{"compound": "HfZrO₄ (HZO)", "space_group": "Pc, No. 7", "system": "Hᵢ–W(Hf) pair, total magnetic moment 2 μB for q = -1 and 1 μB for q = -2, metastable configuration at q = -1", "method": "r2SCAN", "remark": "the host also self-traps holes; such energies were too low in their lab check", "vertical emission energy for radiative hole capture at charge state -2 [eV]": 2.60}
{"compound": "amorphous In-Ga-Zn oxide (In:Ga:Zn = 3:1:1)", "system": "O atom (bonded to 2 In and 1 Zn at 1.89 to 2.13 Å), defect-free, quenched sample 6", "method": "r2SCAN with semicore states", "remark": "such values missed their lab check; a learned potential made the glass", "nuclear quadrupole coupling constant C_Q of ¹⁷O [MHz]": 4.83}
{"compound": "4H-silicon carbide", "system": "Mg(Si)–Al(Si) pair, 4H polytype, charge -1, spin 1, on the hexagonal site of Si and the quasi-cubic site of Si, about Cs symmetry, nucleus: Al with 4 C at 1.96 to 1.99 Å, part of the defect, 1.96 Å from the atom with the most spin", "method": "PBEsol on HSE06 geometries", "remark": "the isotropic part lacks core polarization", "isotropic component of the aluminum-27 hyperfine interaction [MHz]": -8.62, "axial part b of the aluminum-27 hyperfine interaction (A∥ = A_iso + 2b) [MHz]": 1.40}
{"compound": "Cl-terminated α-cristobalite SiO₂(101) (4.9 Cl/nm²)", "system": "surface Cl atom (bonded to Al of the adsorbate; 0.6 Å above the adsorbate-free surface's top heavy atom) beside reacted AlMe2Cl (split into CH3AlCl2 (with Cl from the slab, on Cl) and CH3 (on Si)), adsorbate coverage of 0.61 per nm²", "method": "r2SCAN+rVV10", "remark": "other products may be lower", "bond length between surface Cl and adsorbate Al [angstrom]": 2.12}
{"compound": "Al₂O₃(11̄02) (α phase, clean surface)", "system": "ordered monolayer of the amine C8H19N (R-NH2 → RNH2*, R = octyl), surface density 2.74 molecules per nm², 2 in each cell", "method": "BEEF-vdW on rev-vdW-DF2 geometries", "remark": "this kind of calculation missed its lab check; such changes were mostly too negative", "coating-induced vacuum level shift without band bending [eV]": -1.69}
{"compound": "F at the Σ17 (410)[001] symmetric tilt grain boundary in fcc Cu", "system": "one solute atom per 0.79 nm²", "method": "r2SCAN", "remark": "only its sign was checked against measurements", "ΔW_sep per solute atom (Rice-Wang), as-cleaved solute site, negative for embrittlement [eV]": -1.26, "areal change in separation energy caused by the solute, with no solute rearrangement to other sites on the fracture surface [J/m^2]": -0.26}
{"compound": "amorphous InGaZnO₄ cooled from the melt at 270 K/ps", "system": "O atom (neighbours In at 2.03 Å (which has 5 O), In at 2.07 Å (5 O), In at 2.10 Å (6 O); 2.58 Å from the defect) at an O vacancy with one H 4.6 Å away (charge +1; as H on metal; the missing O was bonded to 1 In and 3 Zn; the metals nearest to the vacant site are Zn at 1.9 Å, Zn at 2.3 Å, In at 2.6 Å, Zn at 2.9 Å and Ga at 3.2 Å)", "method": "r2SCAN", "remark": "such values missed their lab check; a learned potential made the glass; includes a lasting rearrangement of the glass", "nuclear quadrupole coupling constant C_Q of ¹⁷O [MHz]": 5.12, "EFG asymmetry parameter η": 0.31}
{"compound": "InP (indium(III) phosphide)", "space_group": "F4̄3m, No. 216", "system": "Bi substituting for P at the P core of a 90° Shockley partial, Burgers vector 1/6⟨112⟩, line along ⟨110⟩, glide plane (111), core structure: glide set, with the double-period reconstruction, one defect per 16.7 Å of line", "method": "r2SCAN", "remark": "this method missed its lab check in Si", "Eb to the dislocation (q = 0, Eb > 0 attractive) [eV]": 0.54}
{"compound": "Zn_5 cluster on the clean TaC(100) surface", "system": "adsorption only, no surface reaction", "method": "r2SCAN+rVV10", "remark": "this method missed its lab check; a larger cell may hold a lower, longer shape", "energy of the heaped or upright form relative to the flat-lying form [eV]": -0.19}
{"compound": "a free-standing (011) film of 12 cation layers cut from polar orthorhombic (Pca21) HfO2", "system": "polar axis c, with 1 × (F⁻ added on the positive face and O replaced by F on the negative face) per 37 Å² cell", "method": "one-shot HSE06 on r2SCAN+rVV10 orbitals and geometries", "remark": "not checked against measurements; the bare film is only metastable", "reaction energy per pair of surface charges added to the bare film, consuming HF and releasing H₂O (negative = favorable) [eV]": -4.444, "IP − IP_bare (each from the bulk valence band edge and averaged over both faces) [eV]": 1.25}
{"compound": "rutile TiO2", "space_group": "P42/mnm", "system": "Rh on Ti's site, net spin 2 μB at charge +1 and 1 μB at charge 0, in a metastable form at charge +1 and 0", "method": "r2SCAN + one-dimensional multiphonon theory with HSE06 coupling", "remark": "depends on the cell's size; other routes probably dominate; such values missed their lab check badly, and real capture can be far faster", "electron capture cross-section σn at 300 K via direct multiphonon emission, defect charge q = +1 before capture [cm²]": 3e-23}
{"compound": "TaP (tantalum phosphide)", "space_group": "I4₁md, No. 109", "system": "suspended (001)-oriented film, 0.57 nm in thickness,, 4-atomic-layer asymmetric slab, ordered H adsorption on the Ta-terminated top side at 9 × 10¹⁴ atoms/cm², 300 K, conduction along the low-conductance in-plane <100> axis", "method": "RPBE on rescaled r2SCAN geometries", "remark": "not checked against measurements; the relaxation wasn't fully converged; functionals differ widely on its moments; another spin state competes", "ballistic conductance per unit width at E − EF = -0.2 eV [G₀/nm]": 3.33, "ballistic conductance per unit width at E − EF = -0.1 eV [G₀/nm]": 2.75, "ballistic conductance per unit width at E − EF = +0.1 eV [G₀/nm]": 3.26, "ballistic conductance per unit width at E − EF = +0.2 eV [G₀/nm]": 2.03}
{"compound": "InAlP₂ (P-4m2) with a substitutional Si concentration of 3.4×10²⁰/cm³ (3.12% of In lattice sites)", "system": "ordered alloy, periodic dopants in charge state q = 0, undoped lattice parameters from r2SCAN, w/o SOC", "method": "r2SCAN", "remark": "not checked against measurements", "penetration of the Fermi level into the rigid conduction band of the undoped host filled with as many electrons [eV]": 0.182, "DOS at the Fermi level in the rigid-band approximation (undoped host, same electron density) [per eV per cm³]": 3.5e+21}
{"compound": "O interstitial near the amorphous Al₂O₃/amorphous SiO₂ interface", "system": "z = 5.5 Å into a-SiO₂ (z = 0 at interface 1), nearest bonded atoms 2 Si at q = +1 and 2 Si at q = -2", "method": "TASK", "remark": "one site in one model; a metastable level in HSE06; includes a wider rearrangement of the stack; the defect moves or rebonds away from this site; not converged with the cell's size; its depth differs with its charge; the same calculation in HSE06 missed its lab check", "Et − Ev (0/-1), a-Al₂O₃ [eV]": 1.07}
{"compound": "hydroxyl-terminated hexagonal La₂O₃(0001) with a surface OH density of 10.0 nm⁻²", "system": "O atom (in CHO2; bonded to C; accepting an H bond from O) of reacted HCOOH (split into CHO2 (on La) and H (on O)), adsorbate coverage of 0.83 per nm²", "method": "PBEsol ΔSCF on r2SCAN+rVV10 geometries", "remark": "its lab check passed, but had no case like this; one of several forms of this termination; the surface is metastable, as it has a lower form; other products may be lower; a little less sure, as it converged slowly", "BE(O 1s) relative to E_vac of the surface prior to adsorption (single-line experimental calibration) [eV]": 535.26}
{"compound": "diamond cubic silicon", "system": "Naᵢ–Au(Si) pair, charge -1, spin 1/2, about C1 symmetry, nucleus: Na with 9 Si at 2.52 to 2.78 Å and 1 Au at 2.57 Å, part of the defect, 2.77 Å from the atom with the most spin", "method": "PBEsol on HSE06 geometries", "remark": "the isotropic part lacks core polarization", "²³Na isotropic hyperfine coupling constant [MHz]": -0.83, "anisotropic ²³Na hyperfine constant b (A∥ = a + 2b) [MHz]": 1.15}